Computed values

rock salt yttrium bismuthide (space group Fm3̄m, no. 225) by r2SCAN with spin-orbit coupling → band gap by r2SCAN with spin-orbit coupling 0.00 eV